Q: What does rVV10 give for Cl substituting for S (site 4 of 4) in TaW3S8 (Imm2) (1 in 16)?
A: The substitution energy is -0.23 eV.

Task: estimate the r2SCAN+rVV10 result for the (010) surface of Sc6AsS5 (C2/m) (5.5 Å film) (remark: doubtful: it includes the strain energy of another functional's geometry).
Answer: γ_surf 1.31 J m-2

Q: What does rev-vdW-DF2 give for As3SbTe3 (Cm)?
A: The DOS near EF (about ±0.4 eV) is 0.178 states/eV per atom and the energy of mixing ΔE_mix (reference states: Sb4Te3 and As4Te3, both in space group R-3m) is 1.049 meV atom⁻¹.

Task: estimate the hybrid DFT (HSE06) result for a neutral P vacancy (site 3 of 6) in Ga7AlP8 (Pm) (32-atom cell, from the pure elements) (remark: doubtful: it includes the strain energy of another functional's geometry).
Answer: formation enthalpy 4.04 eV

Q: What does DFT (LDA) give for a Bi_Mn center in Br2Cl2Mn (P-1) (1 of 6 replaced)?
A: The computed HOMO-LUMO energy gap ΔEHL is 0.058 eV.

Task: estimate the hybrid DFT (HSE06) result for YSc2Al (P4/mmm).
Answer: DOS near EF (about ±0.4 eV) 1.030 states/eV per atom

Q: What does DFT (r2SCAN) give for an In_Mg center (site 2 of 3) in HgMg3S6Zn2 (Cm) (1 of 9 replaced)?
A: The substitution energy is 3.13 eV.

Q: What does DFT (LDA) give for Co2Fe2Ge (R-3m)?
A: The net spin moment is 1.51 μ_B/atom.

Q: What does HISS give for the AuBr6Cs2Mn (100) surface (I4/mmm) (film 11.6 angstroms in thickness)?
A: The CBM depth below vacuum is 5.63 eV.

Task: estimate the hybrid DFT (HSE06) result for a neutral Te vacancy in CrPd5Te (P4/mmm) (28-atom cell) (remark: not the ground state).
Answer: net μ_spin per cell 15.28 μB and largest atomic spin magnetic moment 3.637 μB

Task: estimate the DD-r2SCANH result for a Se_W (q = 0) center (site 2 of 2) in CrS4Se2W2 (P3m1) (periodic cell with 36 atoms) (remark: doubtful: a hybrid seldom loses a moment, so this one has probably kept a false state from its start).
Answer: computed largest spacing between adjacent energy levels near the Fermi level 0.624 eV, computed HOMO-LUMO energy gap ΔEHL 0.624 eV, net μ_spin per cell 0.000 μB and largest atomic spin magnetic moment 2.441 μB

Q: What does DFT (r2SCAN) give for a Ru_Mg center (4-fold site) in low-pressure magnesium boron nitride (1 of 18 replaced)?
A: The unit-cell parameter a is 3.547 Å, the unit-cell parameter c is 15.99 Å, the average of the 4 shortest interatomic distances from the doping site is 2.216 Å and the ΔV/V (per-atom volumes) is 0.596 %.